Simulation summary

monoclinic Lu3K3Se2S4 (C2/m, monoclinic) / DFT (PBEsol) / average volume per atom 25.3 Å3/atom
monoclinic AgBaBSe3 (C2/m, monoclinic), at a pressure of 6 GPa / hybrid DFT (HSE06) / average volume per atom 22.7 Å3/atom